1. strontium stannate [P4/mbm]: PBE E_f -2.21 eV/atom